Computed values

Q: What does a collision-limit estimate on ωB97M-V//PBE0-D3(BJ) give for the gas-phase reaction Hf(iBu)Cl3 → HfCl3 + iBu (remark: not checked against measurements)?
A: The upper bound on log10(k∞/s⁻¹) at 200 °C is -14.5, the upper bound on log10(k∞/s⁻¹) at 300 °C is -8.5 and the upper bound on log10(k∞/s⁻¹) at 400 °C is -4.3.

Task: estimate the a collision-limit estimate on ωB97M(2)//PBE0-D3(BJ) result for the gas-phase reaction IrCp(CO)(PH3) → IrCp(PH3) + CO (remark: not checked against measurements; a species has a lower, rearranged form).
Answer: upper bound on log10(k∞/s⁻¹) at 200 °C -15.0, upper bound on log10(k∞/s⁻¹) at 300 °C -9.2 and upper bound on log10(k∞/s⁻¹) at 400 °C -5.1

Q: What does a collision-limit estimate on PBE0-D3(BJ) give for the gas-phase reaction SnH3(tBu) → SnH3 + tBu (remark: not checked against measurements)?
A: The upper bound on log10(k∞/s⁻¹) at 200 °C is -5.9, the upper bound on log10(k∞/s⁻¹) at 300 °C is -1.6 and the upper bound on log10(k∞/s⁻¹) at 400 °C is 1.5.

Task: estimate the a collision-limit estimate on CCSD(T)//PBE0-D3(BJ) result for the gas-phase reaction MoO2Cl2(NCMe) → MoO2Cl2 + MeCN (NCMe: acetonitrile) (remark: not checked against measurements; at the collision or kT/h limit).
Answer: upper bound on log10(k∞/s⁻¹) at 200 °C 13.0

Q: What does a collision-limit estimate on r2SCAN-D4//PBE0-D3(BJ) give for the gas-phase reaction [W(OMe)5]2 → 2 W(OMe)5 (remark: not checked against measurements; a ground state's spin is unsure)?
A: The upper bound on log10(k∞/s⁻¹) at 200 °C is 4.9, the upper bound on log10(k∞/s⁻¹) at 300 °C is 7.8 and the upper bound on log10(k∞/s⁻¹) at 400 °C is 9.8.

Q: What does a collision-limit estimate on ωB97M-V//PBE0-D3(BJ) give for the gas-phase reaction Bi(NHtBu)3 → Bi(NHtBu)2 + NHtBu (remark: not checked against measurements)?
A: The upper bound on log10(k∞/s⁻¹) at 200 °C is -3.4, the upper bound on log10(k∞/s⁻¹) at 300 °C is 0.9 and the upper bound on log10(k∞/s⁻¹) at 400 °C is 3.9.

Q: What does a collision-limit estimate on PBE0-D3(BJ) give for the gas-phase reaction Sn(NH2)3(NMe2) → Sn(NH2)3 + NMe2 (remark: not checked against measurements)?
A: The upper bound on log10(k∞/s⁻¹) at 200 °C is -5.5, the upper bound on log10(k∞/s⁻¹) at 300 °C is -1.1 and the upper bound on log10(k∞/s⁻¹) at 400 °C is 1.9.

Task: estimate the a collision-limit estimate on PBE0-D3(BJ) result for the gas-phase reaction SnCl2(OH2) → SnCl2 + H2O (remark: not checked against measurements).
Answer: upper bound on log10(k∞/s⁻¹) at 200 °C 9.9, upper bound on log10(k∞/s⁻¹) at 300 °C 11.1 and upper bound on log10(k∞/s⁻¹) at 400 °C 11.9